| formula | space group | measured | theory | remark | formation enthalpy [eV atom⁻¹] |
|---|---|---|---|---|---|
| GeSb2Te4 | I-4m2 | GeSb2Te4 (phase not stated): formation enthalpy = -92 kJ/mol | DFT-PBEsol | - | -0.03 |
| ordered In0.5Sc0.5N | P3m1 | - | DFT-PBEsol | - | -0.89 |
| InGa3Al2N6 | P3m1 | - | DFT-PBEsol | doubtful: it includes the strain energy of another functional's geometry | -0.70 |
| ZrTaNb2N4 | P3m1 | - | DFT-PBEsol | - | -1.44 |
| GaS | Fm-3m | GaS (P63/mmc): formation enthalpy = -209.2 kJ/mol, or -1.084 eV/atom (298.15 K) | DFT (LDA) | - | -0.57 |
| EuPdAgAs2 | P4/nmm | - | DFT-PBE | - | -0.68 |
| NiCuAl4 | P4/mmm | - | DFT-PBE | doubtful: it includes the strain energy of another functional's geometry | -0.22 |
| CSi3O8 | P3 | - | revPBE | doubtful: it includes the strain energy of another functional's geometry | -2.12 |
| HfZr2SiO8 | P-4m2 | - | DFT-PBE | - | -2.96 |
| La2BiAlO6 | P4/mmm | - | RPBE | doubtful: it includes the strain energy of another functional's geometry | -2.13 |
| InBNSb | Cm | - | DFT-PBEsol | doubtful: it relaxed to a cell whose proportions differ from the given one's by over 8% | 0.41 |
| Ag2TaSbO6 | R-3 | - | DFT-r2SCAN | doubtful: it includes the strain energy of another functional's geometry | -1.70 |